compound; space group; case; theory; theoretical E_g [eV]
orthorhombic ZnSiN2; Pna21; +1% biaxial strain in the (001) plane, other dimensions held; TASK; 4.49
MgLaZn₂In; F222; -; rMS-RPBEl; 0.00
ZrTi3Au4; P4mm; -; HSE06; 0.00
Y₂Co₃RuP₄; C222; -; HSE06; 0.00